Compound & Symmetry & Case & Theory & Remark & Result \\
\hline
Fe$_2$Pt$_3$V & P4/mmm & - & PBEsol+DMFT & - & largest paramagnetic-state d-shell local moment at long times 2.612 μ_B; maximum equal-time d-shell moment 2.828 μ_B \\
Co$_5$Mn$_4$Pd & P4/mmm & - & PBEsol+DMFT & - & largest paramagnetic-state d-shell local moment at long times 3.111 μ_B; maximum equal-time d-shell moment 3.376 μ_B \\
Ba$_2$MoO$_4$ & I4/mmm & B$_{\mathrm{i}}^{0}$ defect, 35-atom supercell & PBEsol+DMFT & - & largest paramagnetic-state d-shell local moment at long times 1.170 μ_B; maximum equal-time d-shell moment 2.006 μ_B \\
palmierite-type Ba$_3$Nb$_2$O$_8$ & R$\bar{3}$m & Br$_{\mathrm{O}}$ defect (2-fold site), 1/16 substitution & PBEsol+DMFT & - & largest paramagnetic-state d-shell local moment at long times 0.849 μ_B; maximum equal-time d-shell moment 1.531 μ_B \\
CoGaGe & Pnma & As$_{\mathrm{Ge}}$ defect, dopant: As, 25% & PBEsol+DMFT & - & largest paramagnetic-state d-shell local moment at long times 0.136 μ_B; maximum equal-time d-shell moment 1.365 μ_B \\
CoLaMnO$_7$Sr$_2$ & I4mm & - & PBEsol+DMFT & - & largest paramagnetic-state d-shell local moment at long times 2.932 μ_B; maximum equal-time d-shell moment 3.128 μ_B \\
Co$_3$Ge$_4$La$_2$Ru & P$\bar{4}$m2 & Vac$_{\mathrm{Co}}^{0}$ defect (site 2 of 3), 30-atom supercell & PBEsol+DMFT & - & largest paramagnetic-state d-shell local moment at long times 0.394 μ_B; maximum equal-time d-shell moment 1.469 μ_B \\
Fe$_4$GaGePd$_2$Pt$_2$Si$_2$ & I4mm & - & PBEsol+DMFT & - & largest paramagnetic-state d-shell local moment at long times 1.736 μ_B; maximum equal-time d-shell moment 2.266 μ_B \\
Fe$_8$Si & I4/mmm & - & PBEsol+DMFT & - & largest paramagnetic-state d-shell local moment at long times 0.700 μ_B; maximum equal-time d-shell moment 1.916 μ_B; quasi-particle mass in units of the bare band mass 1.844 \\
Y3MnAl3Si2 & P-62m & (10-10) surface, 5.9 Å film & PBEsol+DMFT & not the ground state & largest paramagnetic-state d-shell local moment at long times 2.685 μ_B; maximum equal-time d-shell moment 3.025 μ_B \\
B$_2$FeMnSc & I$\bar{4}$m2 & Mn$_{\mathrm{Sc}}^{0}$ defect, 25-atom supercell & PBEsol+DMFT & - & largest paramagnetic-state d-shell local moment at long times 3.336 μ_B; maximum equal-time d-shell moment 3.566 μ_B \\
Co$_3$Pd & P4/mmm & Co$_{\mathrm{Pd}}^{0}$ defect, 32-atom supercell & PBEsol+DMFT & - & largest paramagnetic-state d-shell local moment at long times 1.467 μ_B; maximum equal-time d-shell moment 1.839 μ_B \\
Nb$_3$S$_4$ & P6$_3$/m & Br$_{\mathrm{S}}$ defect (6-fold site), dopant: Br, 12.5% & PBEsol+DMFT & - & largest paramagnetic-state d-shell local moment at long times 0.070 μ_B; maximum equal-time d-shell moment 1.643 μ_B \\
TaAlCo4 & F-43m & - & PBEsol+DMFT & - & largest paramagnetic-state d-shell local moment at long times 0.243 μ_B; maximum equal-time d-shell moment 1.452 μ_B; quasi-particle mass in units of the bare band mass 1.440 \\
TiVRuSn & F-43m & - & PBEsol+DMFT & - & largest paramagnetic-state d-shell local moment at long times 2.553 μ_B; maximum equal-time d-shell moment 2.920 μ_B \\
AlN$_6$NbW$_4$ & P3m1 & - & PBEsol+DMFT & - & largest paramagnetic-state d-shell local moment at long times 0.169 μ_B; maximum equal-time d-shell moment 1.626 μ_B \\
Al$_3$Ti$_4$ & - & thin (0001)-oriented layer, about 11 Å thick, with silicon in place of the outermost aluminum & PBEsol+DMFT & - & largest paramagnetic-state d-shell local moment at long times 0.520 μ_B; maximum equal-time d-shell moment 1.727 μ_B; quasi-particle mass in units of the bare band mass 1.319 \\
Ba$_2$H$_6$Ru & Fm$\bar{3}$m & - & PBEsol+DMFT & - & largest paramagnetic-state d-shell local moment at long times 0.020 μ_B; maximum equal-time d-shell moment 1.179 μ_B \\
Cr$_5$S$_8$ & C2/m & P$_{\mathrm{S}}$ defect (site 2 of 3), 1/16 substitution & PBEsol+DMFT & not the ground state & largest paramagnetic-state d-shell local moment at long times 3.162 μ_B; maximum equal-time d-shell moment 3.400 μ_B \\
Al$_4$Fe$_3$ (100) & I4/mmm & d$_{slab}$ = 5.9 Å & PBEsol+DMFT & - & largest paramagnetic-state d-shell local moment at long times 2.156 μ_B; maximum equal-time d-shell moment 2.500 μ_B \\
S$_8$SnTi$_2$Zr & P2/m & - & PBEsol+DMFT & - & largest paramagnetic-state d-shell local moment at long times 0.000 μ_B; maximum equal-time d-shell moment 1.422 μ_B \\
YNi4Sn6 & I-42m & - & PBEsol+DMFT & - & largest paramagnetic-state d-shell local moment at long times 0.048 μ_B; maximum equal-time d-shell moment 0.940 μ_B; quasi-particle mass in units of the bare band mass 1.125 \\
FeBi2F8 & C2/m & (010) surface, 11.0 Å film & PBEsol+DMFT & - & largest paramagnetic-state d-shell local moment at long times 3.923 μ_B; maximum equal-time d-shell moment 3.933 μ_B \\
CaF$_6$Mn & R$\bar{3}$ & - & PBEsol+DMFT & - & largest paramagnetic-state d-shell local moment at long times 2.951 μ_B; maximum equal-time d-shell moment 3.102 μ_B \\